Calculated properties

crystal  case  method  remark  ground-state Bader charge of Ru [e]  final-state Bader charge of Ru, including the core-hole charge [e]
Ru(0001)-(2×2) with 0.25 ML of O in hcp sites  surface Ru atom (bonded to H and 9 Ru; 1.2 Å below the adsorbate-free surface's top heavy atom) beside reacted HI (split into I (on Ru) and H (on Ru)), adsorbate coverage of 0.99 per nm²  r²SCAN on r²SCAN+rVV10 geometries  other products may be lower  0.06  -0.24